Computed values

Sc4NO3 (space group Pm-3m)
functional: SevenNet-l3i5 (machine-learned potential)
incompressibility: 185 GPa

BeHgGe2P4 (space group I-4)
functional: PET-OMAD-S (machine-learned potential)
incompressibility: 81 GPa

Sc4SnAsTe2 (space group P2/m)
functional: HSE
incompressibility: 72 GPa

Cu3Co5 (space group Pmm2)
functional: MACE-MPA-0 (machine-learned potential)
incompressibility: 169 GPa

HfMoSe4 (space group P-3m1)
functional: r2SCAN+rVV10
incompressibility: 39 GPa

CaLaMn4Ge4 (space group P4/mmm)
functional: PET-OMat-S (machine-learned potential)
incompressibility: 89 GPa

SrPtSn2Ge (space group I4mm)
functional: r²SCAN
incompressibility: 75 GPa

LiCu3 (space group Pm-3m)
functional: rev-vdW-DF2
incompressibility: 97 GPa

Co3PtAl4 (space group Pmmm)
functional: SevenNet-0 (machine-learned potential)
remark: doubtful: it relaxed to a cell whose proportions differ from the given one's by over 8%
incompressibility: 177 GPa

Sc2OsPd (space group P4/mmm)
functional: PET-OMat-S (machine-learned potential)
incompressibility: 127 GPa

MgAgZn2Se4 (space group Ama2)
functional: PET-OMat-S (machine-learned potential)
incompressibility: 50 GPa

SrO (space group P63/mmc)
functional: MACE-MPA-0 (machine-learned potential)
incompressibility: 67 GPa
experiment: SrO (Fm-3m): bulk modulus 91.2 GPa (adiabatic)

Sr2Pd2Ag (space group Immm)
functional: PET-OMAD-S (machine-learned potential)
incompressibility: 59 GPa

Li2NbVSe4 (space group P-6m2)
functional: r²SCAN
incompressibility: 71 GPa

CrRu3 (space group Pm-3m)
functional: PET-OMat-S (machine-learned potential)
incompressibility: 259 GPa

MgSc3O (space group Cmmm)
functional: SevenNet-0 (machine-learned potential)
incompressibility: 76 GPa

C10H8Br2F2Sb2Pt (space group P-1)
functional: rVV10
incompressibility: 17 GPa

Ga7P2As2Sb3 (space group R3m)
functional: MACE-MPA-0 (machine-learned potential)
incompressibility: 55 GPa

Ir2Pb5 (space group C2/c)
functional: GGA-PBEsol
incompressibility: 86 GPa

NbMn2Fe (space group P4/mmm)
functional: rVV10
incompressibility: 204 GPa

BAl4P4As (space group I-4)
functional: MACE-MPA-0 (machine-learned potential)
incompressibility: 95 GPa

TiCuAg (space group P6/mmm)
functional: EAM (force field)
incompressibility: 113 GPa

CaCu (space group P63/mmc), on the lattice of SrCu
functional: r²SCAN
incompressibility: 10 GPa

HfZr6In (space group Amm2)
functional: PET-OMat-S (machine-learned potential)
incompressibility: 85 GPa